DFT results

At the HSE06 hybrid DFT level, tetragonal KSr₂Cr₄P₄ (P4mm) shows a theoretical band gap of 0.00 eV.
According to HSE06 hybrid DFT, monoclinic Sr₉Bi₂Te₆ (C2/m) has a theoretical band gap of 0.64 eV.
According to r2SCAN meta-GGA, rhombohedral In₂Hf₇N₈ (R3̄m) has a theoretical band gap of 0.00 eV.
At the HSE06 hybrid DFT level, Li2MgHf2N4 (P3m1) shows a theoretical band gap of 1.38 eV.